Calculated properties

| Compound | System | Theory | Remark | Result |
|---|---|---|---|---|
| a-InGaZnO4 | O atom (bonded to 1 Ga and 3 Zn; 2.94 Å from the defect) at an O vacancy (charge 0; the missing O was bonded to 3 In and 1 Zn; nearest metals Zn at 1.6 Å, In at 2.0 Å, In at 2.3 Å, In at 2.5 Å and Zn at 3.0 Å) | HSE06 on r2SCAN geometries | such values missed their lab check; a learned potential made the glass | ¹⁷O quadrupole coupling constant (C_Q) 2.27 MHz |
| SiO2 (amorphous) | reaction Si-O + CH3OH → Si-OCH3 + H-O of one molecule with one Si-O bond, site selected as typical, Si–O distance 1.62 Å, first shell of 4 O for the attacked Si and 2 Si for the leaving O, Si–O–Si = 142° | r2SCAN+rVV10 | a learned potential made the glass | ZPE correction to the energy of the reactant complex (relative to the isolated molecule and pristine glass) 0.06 eV; zero-point energy (ZPE) contribution to the transition state energy, referenced to the isolated molecule and the empty glass -0.04 eV; ZPE correction to ΔE_rxn (relative to the separated gas molecule and glass) 0.07 eV |
| Si(110), with one H on each top Si atom | reaction Si-H* + aniline → Si-NHPh* + H2, 1.25 nm² cell | optB88-vdW//r2SCAN+rVV10 | r2SCAN+rVV10 missed its lab check on barriers | activation barrier from the adsorbed state 2.26 eV; apparent barrier (transition state vs. separated reactants) 1.64 eV |
| baddeleyite-type hafnium dioxide | Mn(Hf) defect, charge +1, spin 2, about C1 symmetry, nucleus: Mn with 6 O at 1.84 to 2.07 Å, part of the defect and with the most spin | HSE06 | not checked against measurements; the ground state is unsure | ⁵⁵Mn quadrupole coupling constant C_Q 11.2 MHz; η_Q 0.81 |
| dissociation step *BHOH → *BH + *OH on the (321) facet of Mo | - | r2SCAN+rVV10//rev-vdW-DF2 | the same calculation in rev-vdW-DF2 missed its lab check | transition-state energy relative to the adsorbed reactant 0.43 eV |